Simulation summary

Q: What does r²SCAN give for Zn (space group R-3m)?
A: The plasma frequency is 8.91 eV, the rms Fermi velocity is 15.4 ×10⁵ m/s, the resistivity times mean free path is 9.85 ×10⁻¹⁶ Ω m², the lowest plasma frequency is 8.24 eV, the highest plasma frequency is 10.11 eV and the resistivity times mean free path along best axis is 8.41 ×10⁻¹⁶ Ω m².
Experiment gives Zn (P63/mmc) a plasma energy of 10.01 eV.

Task: estimate the r²SCAN result for CaCuSi (space group P-6m2).
Answer: states at the Fermi level per eV per atom of its element (Ca 3d) 0.32, states at the Fermi level per eV per atom of its element (Cu 3d) 0.15 and states at the Fermi level per eV per atom of its element (Si 3p) 0.79

Task: estimate the r2SCAN+U result for CaV2O(PO4)2 (space group Pnma).
Answer: elastic constant (C11) 227 GPa, elastic constant (C12) 93.2 GPa, elastic constant (C13) 56.7 GPa, elastic constant (C22) 278 GPa, elastic constant (C23) 32.7 GPa and elastic constant (C33) 116 GPa

Q: What does r²SCAN give for Sc5Ni2Bi (space group I4/mcm)?
A: The electrons per atom (filled shells, Sc 3d) is 1.9, the band centre from the Fermi level (filled shells, Sc 3d) is -1.56 eV, the electrons per atom (filled shells, Ni 3d) is 8.8, the band centre from the Fermi level (filled shells, Ni 3d) is -2.13 eV, the electrons per atom (filled shells, Bi 6s) is 1.7 and the band centre from the Fermi level (filled shells, Bi 6s) is -11.60 eV.